DFT results

* α-Sn, Co at a substitutional site, 1/32 substitution: PBEsol (remark: doubtful) N(E) within ~0.4 eV of EF 0.279 states/eV per atom, near-EF spin polarization -0.13 %, net spin magnetisation per cell 1.56 Bohr magnetons
* AgMgSr2 (#123), Zn dopant on a Mg site, 1/8 substitution: r²SCAN N(E) within ~0.4 eV of EF 0.782 states/eV per atom